Calculated properties

BiFeO (C2/m) | DFT (r2SCAN) | total magnetic moment per atom: 0.00 Bohr magnetons per atom
Hf3GeO8 (I-42m) | r2SCANh | total magnetic moment per atom: 0.00 Bohr magnetons per atom
KNa2YI6 (R3) | r2SCAN+rVV10 | total magnetic moment per atom: 0.00 Bohr magnetons per atom
Sb2Te3 (antimony(III) telluride) (#62) | r2SCAN+rVV10 | total magnetic moment per atom: 0.00 Bohr magnetons per atom
Cd2HgMgS4 (#121) | DFT (r2SCAN) | total magnetic moment per atom: 0.00 Bohr magnetons per atom
AsCa2I (#166) | DFT (r2SCAN) | total magnetic moment per atom: 0.00 Bohr magnetons per atom
NbScSi (#62) | DFT (r2SCAN) (remark: the magnetic order is undecided) | total magnetic moment per atom: 0.19 Bohr magnetons per atom
YPS4 (yttrium thiophosphate) (#142) | hybrid DFT (HSE06) | total magnetic moment per atom: 0.00 Bohr magnetons per atom
B2BaSe4 (#66) | r2SCAN+rVV10 | total magnetic moment per atom: 0.00 Bohr magnetons per atom
ordered Zr0.5Ti0.5C (#166) | DFT (r2SCAN) | total magnetic moment per atom: 0.00 Bohr magnetons per atom
CaPbTe2 (#166) | r2SCAN+rVV10 | total magnetic moment per atom: 0.00 Bohr magnetons per atom
rock-salt lanthanum monosulfide (#225) | DFT (r2SCAN) | total magnetic moment per atom: 0.00 Bohr magnetons per atom
Ca2Fe7O11 (C2/m) | r2SCANh | total magnetic moment per atom: 0.00 Bohr magnetons per atom
CrRb2Se3 (#63) | r2SCAN+U | total magnetic moment per atom: 0.33 Bohr magnetons per atom
O3ScV (#148) | hybrid DFT (HSE06) (remark: the magnetic order is undecided) | total magnetic moment per atom: 0.00 Bohr magnetons per atom
Ni2TaTe2 (#62) | r2SCAN+rVV10 | total magnetic moment per atom: 0.00 Bohr magnetons per atom